Calculated properties

Q: What does rVV10 give for a sheet of SbSeCl in C2/m (2 layers)?
A: The directionally averaged hole effective mass (harmonic mean) is 0.764 m0.

Task: estimate the PBEsol+D3 result for LiSrBi in P4/nmm.
Answer: directionally averaged hole effective mass (harmonic mean) 0.159 m0

Q: What does SG4 give for WMoO₆ in Pm, no. 6?
A: The directionally averaged hole effective mass (harmonic mean) is 1.733 m0.

Task: estimate the DFT-r2SCAN result for BaSrGeAs₂ in P2₁, no. 4.
Answer: directionally averaged hole effective mass (harmonic mean) 0.777 m0, median optical transition energy 3.250 eV and ΔH_mix relative to Ba₂GeAs₂ (P21/c) and Sr₂GeAs₂ (P21/c) 9.002 meV atom⁻¹

Q: What does vdW-DF3-opt2 give for Li₂La₄AgAuO₄Se₄ in I4̄2m, no. 121?
A: The directionally averaged hole effective mass (harmonic mean) is 0.510 m0.

Task: estimate the r2SCAN+D3(BJ) result for a sheet of TeAsCl in P6₃mc, no. 186 (number of layers: 1).
Answer: directionally averaged hole effective mass (harmonic mean) 0.859 m0

Q: What does rev-vdW-DF2 give for a sheet of Bi₂Sb₄SeTe₈ in Cm, no. 8 (number of layers: 1)?
A: The directionally averaged hole effective mass (harmonic mean) is 0.504 m0.

Q: What does DFT-PBEsol give for Ba₂PN₃ in Cmcm, no. 63?
A: The directionally averaged hole effective mass (harmonic mean) is 1.049 m0.

Q: What does DFT-r2SCAN give for Ba₂Sn₃O₈ in C2/m, no. 12?
A: The directionally averaged hole effective mass (harmonic mean) is 2.167 m0 and the median optical transition energy is 9.479 eV.

Task: estimate the DFT (LDA) result for HfZr₂Se₃S₃ in Cm, no. 8.
Answer: directionally averaged hole effective mass (harmonic mean) 0.247 m0

Q: What does DFT-PBEsol give for Pb₆Te₃SeBr₄ in P1, no. 1 (remark: doubtful)?
A: The directionally averaged hole effective mass (harmonic mean) is 0.497 m0.

Q: What does GLLB-SC give for CaMgC₃ in Pmn2₁, no. 31?
A: The directionally averaged hole effective mass (harmonic mean) is 1.281 m0.